Simulation summary

Compound & System & Functional & Density of states within about 0.4 eV of the Fermi level [states/eV per atom] \\
\hline
1T-HfTe2 & Ta_Hf center, 1/9 substitution & HSEsol & 0.233 \\